First-principles data

Compound	Symmetry	System	Method	Result
Ti2PbSrO6	P4/mmm, tetragonal	(001) in-plane biaxial strain of +2%, no out-of-plane cell relaxation	DFT (LDA)	energy relative to the unstrained cell 12.72 meV/atom; mean in-plane stress, positive in tension 8.724 GPa
SiC	R-3m, rhombohedral	under uniaxial strain of +0.8% in the [11-20] direction	DFT-PBE	energy relative to the unstrained cell 0.951 meV/atom; uniaxial stress, positive in tension 3.407 GPa